{"formula": "Fr3YLu2S6", "sg": "C2/m", "case": "at 2 GPa", "xc": "HSE06", "distance from Y to its farthest first-shell neighbor [Å]": 2.748, "(V − V0)/V0 [%]": -4.055}
{"formula": "Y₂SnTe₄", "sg": "Cm, #8", "case": "at 1 GPa", "xc": "HSE06", "distance from Y to its farthest first-shell neighbor [Å]": 3.145, "(V − V0)/V0 [%]": -2.935}
{"formula": "CaYAg₂Ga₄", "sg": "Amm2, #38", "xc": "r²SCAN", "distance from Y to its farthest first-shell neighbor [Å]": 3.860}
{"formula": "Y2S3", "sg": "Fddd", "xc": "r²SCAN", "distance from Y to its farthest first-shell neighbor [Å]": 2.779}
{"formula": "LaYTa2O8", "sg": "C2", "case": "+2% biaxial strain in the (001) plane", "xc": "r²SCAN", "distance from Y to its farthest first-shell neighbor [Å]": 2.499, "εzz (z normal to the (001) plane) [%]": -1.772}
{"formula": "La₂YScO₆", "sg": "P2₁/c, #14", "case": "+1.6% biaxial strain in the (001) plane", "xc": "HSE06", "distance from Y to its farthest first-shell neighbor [Å]": 2.274, "εzz (z normal to the (001) plane) [%]": -1.470}
{"formula": "Y₅Nb₂O₁₂", "sg": "C2/m, #12", "case": "-1% biaxial strain in the (001) plane", "xc": "r²SCAN", "distance from Y to its farthest first-shell neighbor [Å]": 2.462, "εzz (z normal to the (001) plane) [%]": 0.832}
{"formula": "YScN₂", "sg": "C2/m, #12", "case": "-3% uniaxial strain along [010]", "xc": "r²SCAN", "distance from Y to its farthest first-shell neighbor [Å]": 2.433, "mean lateral strain ε_lat [%]": 0.600}
{"formula": "La₂YMn₄Sn₄", "sg": "Immm, #71", "case": "at 6 GPa", "xc": "r²SCAN", "remark": "not the ground state", "distance from Y to its farthest first-shell neighbor [Å]": 3.167, "(V − V0)/V0 [%]": -7.726}
{"formula": "Y4In2O", "sg": "P21/m", "case": "-1% biaxial strain in the (001) plane", "xc": "r²SCAN", "distance from Y to its farthest first-shell neighbor [Å]": 2.208, "εzz (z normal to the (001) plane) [%]": 0.786}
{"formula": "LaY₅Sc₂O₁₂", "sg": "P1, #1", "xc": "r²SCAN", "distance from Y to its farthest first-shell neighbor [Å]": 2.371}
{"formula": "Y₆Ir₃CoNi₂Zn₃", "sg": "Imm2, #44", "case": "-0.75% uniaxial strain along [001]", "xc": "r²SCAN", "distance from Y to its farthest first-shell neighbor [Å]": 3.568}
{"formula": "Y₂Pt", "sg": "Pnma, #62", "case": "+2% biaxial strain in the (100) plane", "xc": "r²SCAN", "distance from Y to its farthest first-shell neighbor [Å]": 3.056, "εzz (z normal to the (100) plane) [%]": -1.985}
{"formula": "YLu₂TaO₇", "sg": "Cmcm, #63", "xc": "HSE06", "distance from Y to its farthest first-shell neighbor [Å]": 2.592}
{"formula": "Y₂TaN₃O", "sg": "Immm, #71", "case": "at 15 GPa", "xc": "HSE06", "distance from Y to its farthest first-shell neighbor [Å]": 2.139, "(V − V0)/V0 [%]": -6.199}
{"formula": "CrB-type YSi", "sg": "Cmcm", "xc": "r²SCAN", "distance from Y to its farthest first-shell neighbor [Å]": 3.131}
{"formula": "YSn₂", "sg": "Cmcm, #63", "xc": "r²SCAN", "distance from Y to its farthest first-shell neighbor [Å]": 3.468}
{"formula": "Y₄Sb₃S", "sg": "Pmm2, #25", "xc": "r²SCAN", "distance from Y to its farthest first-shell neighbor [Å]": 3.133}
{"formula": "La₃Y₂LuO₉", "sg": "P3m1, #156", "case": "-2.25% biaxial strain in the (10-10) plane, other dimensions held", "xc": "r²SCAN", "remark": "doubtful: the result may have an error that comes from the set-up or the analysis", "distance from Y to its farthest first-shell neighbor [Å]": 2.562}
{"formula": "Y₅ScGa₂O₂", "sg": "Amm2, #38", "xc": "r²SCAN", "distance from Y to its farthest first-shell neighbor [Å]": 2.487}
{"formula": "Y₄Co₂Sn₅", "sg": "C2/m, #12", "case": "-0.5% biaxial strain in the (010) plane", "xc": "r²SCAN", "distance from Y to its farthest first-shell neighbor [Å]": 3.919, "εzz (z normal to the (010) plane) [%]": 0.408}
{"formula": "Mg₃Y₄Co₂", "sg": "P2/m, #10", "case": "+0.75% uniaxial strain along [100]", "xc": "r²SCAN", "distance from Y to its farthest first-shell neighbor [Å]": 2.898, "mean lateral strain ε_lat [%]": -0.271}
{"formula": "LiYBr₄", "sg": "P2/m, #10", "case": "-1% uniaxial strain along [010]", "xc": "HSE06+D3", "distance from Y to its farthest first-shell neighbor [Å]": 2.813, "mean lateral strain ε_lat [%]": 0.317}
{"formula": "Y3GaO6", "sg": "Cmc21", "case": "+2% biaxial strain in the (001) plane", "xc": "HSE06", "distance from Y to its farthest first-shell neighbor [Å]": 2.652, "εzz (z normal to the (001) plane) [%]": -1.095}